Calculated properties

r2SCAN meta-GGA gives tetragonal Cu1 Rh1 Zr4 (P4/mcc, tetragonal) a volume of 19.5 Å³ per atom.

GGA-PBE gives cubic Ba1 Pb3 (Pm3̄m, cubic) a volume of 34.0 Å³ per atom.

r2SCAN meta-GGA gives Li3SbO3 (R3m) a volume of 11.5 Å³ per atom.

r2SCAN meta-GGA predicts that cubic Re1 Si7 (P4̄3m, cubic) has a volume of 20.4 Å³ per atom.

r2SCAN meta-GGA predicts that tetragonal Hf2 Sb1 Ti1 (I4̄2m, tetragonal) has a volume of 21.0 Å³ per atom.

r2SCAN meta-GGA gives cubic Al1 Nb6 Pt1 (Pm3̄, cubic) a volume of 17.3 Å³ per atom.

r2SCAN meta-GGA gives tetragonal Cs2 Mg1 O4 Si1 (I4̄, tetragonal) a volume of 17.3 Å³ per atom.

r2SCAN meta-GGA predicts that Ta2ReTc (P4/mmm) has a volume of 16.1 Å³ per atom.